Simulation summary

a free-standing (210) film of 5 cation layers cut from antipolar orthorhombic (Pbca) Hf0.5Zr0.5O2, indexed on a 10.0 × 5.2 × 5.1 Å cell, Hf and Zr in alternate planes, bare | LDA on r2SCAN+rVV10 geometries (remark: not checked against measurements) | surface energy (mean of both faces) 1.92 J/m² | energy relative to the bulk monoclinic (P21/c) phase 906.8 meV per cation | energy of the crystal that it was cut from relative to the bulk monoclinic (P21/c) phase 27.2 meV per cation | magnitude of the difference between its faces' vacuum levels 0.18 eV
substrate-free ZrO2 film 8 cation layers thick, cut parallel to the (-101) plane of the monoclinic P21/c crystal, H2O coverage of 4 per 35 Å² on each side | PBEsol on r2SCAN+rVV10 geometries (remark: the same calculation in r2SCAN+rVV10 missed its lab check) | surface energy (mean of both faces, relative to the crystal and free H2O at 0 K) -0.65 J/m² | energy change from the bare film (per H2O taken up, negative if favorable) -1.101 eV